## gallium(III) nitride (P63mc), wurtzite-type, compressed along [0001] with transverse and shear stresses relaxed to zero
r2SCAN meta-GGA results
Ga-N bond length (most elongated or least shortened bond) under a compressive strain of 0%: 1.949 Å
Ga-N bond length (most elongated or least shortened bond) under a compressive strain of 0.8%: 1.947 Å
Ga-N bond length (most elongated or least shortened bond) under a compressive strain of 2%: 1.945 Å
Ga-N bond length (most elongated or least shortened bond) under a compressive strain of 4%: 1.941 Å
Ga-N bond length (most elongated or least shortened bond) under a compressive strain of 6%: 1.939 Å
Ga-N bond length (most elongated or least shortened bond) under a compressive strain of 8%: 1.937 Å